Q: What does rev-vdW-DF2 give for CH₂CHCH₂ on CH₃C-precovered Ir(111) (3.7 CH₃C/nm²) (1.61 nm² cell)?
A: The shortest C–Ir bond length between adsorbate and surface is 2.14 Å, the max. C-H bond length (adsorbate) is 1.10 Å and the maximum C-C bond length within the adsorbate is 1.47 Å.

Task: estimate the rev-vdW-DF2 result for CH₂C on Al/Ir-terminated IrAl(110).
Answer: shortest C–Ir bond length between adsorbate and surface 2.06 Å, shortest C–Al bond length between adsorbate and surface 2.11 Å, d(C–C) in the adsorbate 1.36 Å and C–H bond length in the adsorbate 1.10 Å

Q: What does rev-vdW-DF2 give for the surface ring cyclo[CCHCH₂CH₂CHCHCHCH] on Si-terminated IrSi(011) (in the setting with b < a < c)?
A: The shortest C–Ir bond length between adsorbate and surface is 2.08 Å, the shortest C–Si bond length between adsorbate and surface is 1.90 Å and the maximum C-C bond length within the adsorbate is 1.55 Å.